Calculated properties

SiGe in P2/c was studied in PET-OMat-S (machine-learned potential), where its formation energy equals 0.32 eV per atom.